- Sc<sub>2</sub>Ga<sub>4</sub>O<sub>9</sub> (100) in No. 12: DFT (r2SCAN) surface energy 0.67 J/m²
- ScGeTe<sub>3</sub> in No. 162: r2SCAN+rVV10 bulk modulus 26 GPa
- VFeBi in No. 216: DFT (r2SCAN) energy of formation 0.24 eV per atom
- Bi<sub>2</sub>O<sub>5</sub> in No. 15: DFT (r2SCAN) shear modulus 49 GPa, Young's modulus 126 GPa
- Cs<sub>8</sub>As<sub>2</sub>Se<sub>7</sub> in No. 2: r2SCAN+rVV10 energy of formation -1.11 eV per atom
- KMg<sub>2</sub>(BF<sub>4</sub>)F<sub>4</sub> in No. 11: DFT (r2SCAN) bulk modulus 36 GPa
- NaLiCaMo<sub>6</sub>Se<sub>8</sub> in No. 1: hybrid DFT (HSE06) calculated least direct gap 1.89 eV, calculated band gap with spin-orbit coupling 1.77 eV
- HgPtO2 in P63/mmc: r2SCAN+rVV10 energy of formation -0.42 eV per atom
- PbAl<sub>2</sub>O<sub>4</sub> in No. 8: hybrid DFT (HSE06) calculated least direct gap 4.78 eV
- KNaAl<sub>2</sub>Te<sub>2</sub>S<sub>2</sub> in No. 15: r2SCAN+rVV10 density 3.10 g/cm³, energy above competing phases 46 meV/atom, cohesive energy 3.73 eV/atom
- Ba<sub>2</sub>PdGeO<sub>6</sub> (211) in No. 225: r2SCAN+rVV10 ionization potential 5.71 eV
- CsPt<sub>4</sub>Al<sub>4</sub> in No. 97: DFT (r2SCAN) density 9.44 g/cm³, energy above competing phases 246 meV/atom, cohesive energy 4.94 eV/atom, states at Fermi level 0.44 per eV per atom
- TlMn<sub>3</sub>Al<sub>7</sub>SnTe<sub>16</sub> in No. 1: hybrid DFT (HSE06) energy of formation -0.52 eV per atom
- Mn<sub>4</sub>OsPd<sub>27</sub> in No. 221: DFT (r2SCAN) (remark: the magnetic order is undecided) net moment 0.03 μB per atom
- Cu<sub>2</sub>ZnSiSe<sub>4</sub> in No. 33: hybrid DFT (HSE06) calculated least direct gap 2.01 eV, calculated band gap with spin-orbit coupling 1.95 eV, density 5.17 g/cm³, energy above competing phases -18 meV/atom [measured: Cu2ZnSiSe4 (orthorhombic, Pmn21): density 5.22 g/cm³ (experimental density); Cu2ZnSiSe4 (wurtz-stannite, Pmn21): smallest direct gap 2.35 eV (300 K), band gap 2.2 eV (300 K, indirect)]
- Al<sub>2</sub>TeSe<sub>2</sub> in No. 9, magnesium substituting for aluminum: r2SCAN+rVV10, against HSE06's band edges Mg's acceptor level above the valence-band top 0.55 eV, defect's deepest level, from the nearer band edge 0.55 eV
- Ag4Ru4O13 in P2/c: DFT (r2SCAN) shear modulus 68 GPa, Young's modulus 176 GPa
- GdCu<sub>5</sub>In (01-18) in No. 166: DFT (r2SCAN) surface energy 1.47 J/m²
- ErAu<sub>3</sub> in No. 59: DFT (r2SCAN) density 16.32 g/cm³, energy above competing phases -19 meV/atom, states at Fermi level 0.31 per eV per atom
- Mg<sub>11</sub>Zn<sub>4</sub>TiS<sub>16</sub> (1-10) in No. 1: DFT (r2SCAN) surface energy 0.60 J/m²
- Ti<sub>3</sub>N in No. 182: DFT (r2SCAN) calculated band gap 0.00 eV
- V<sub>6</sub>TcRu (112) in No. 139: DFT (r2SCAN) work function 4.03 eV
- B1 Cu1 Pt2 (10-10) surface in P6_3/mmc: DFT (r2SCAN) surface energy 1.31 J/m²
- LiPdIn<sub>2</sub> (110) in No. 225: r2SCAN+rVV10 work function 3.84 eV